[DFT-r2SCAN] orthorhombic Ni3Co3Fe2 in Fmmm, aluminum-on-nickel substitution (next to 6 Co, 4 Fe and 2 Ni), 8.33% Al: mean density of states in a window of roughly ±0.4 eV centred on EF = 0.654 states/eV per atom, spin polarization around the Fermi energy = -57.40 %, M_tot per cell = 50.1 μ_B, largest on-site spin moment = 2.963 μ_B
[PW91] orthorhombic Ba2KAsBr2 in Amm2, calcium-on-barium substitution, 1 in 8 (remark: doubtful: it includes the strain energy of another functional's geometry): ΔE_sub = 0.4 eV
[r2SCAN+D3(BJ)] In2GaSeS3 in P3m1, Sb substituting for In (6-fold site), 1 in 8: unit-cell edge length a = 3.952 Å, c lattice constant = 12.89 Å, ⟨d⟩ from the doped site to its 6 NNs = 2.758 Å, atomic volume change ΔΩ/Ω0 = 1.046 %
[DFT (LDA)] GeSc2Te4, gallium-on-germanium substitution in a sheet, 1 in 4: electron work function = 5.8 eV
[HSE06@PBE] rhombohedral ordered In0.5Ga0.5S in R3m, sheet, 3 layers (remark: doubtful): conduction band minimum below the vacuum level = 4.7 eV
[PBE+D3(BJ)] trigonal TiHfS2Se2 in P-3m1: unit-cell edge length a = 3.539 Å, c lattice constant = 11.57 Å
[DFT-PBE] orthorhombic ordered W0.75Mo0.25Si2 in Cmmm: formation enthalpy = -0.4 eV per atom
[HSE06@PBE] α-alumina, (0001) slab, 4.3 Å film: E_vac − E_VBM = 6.9 eV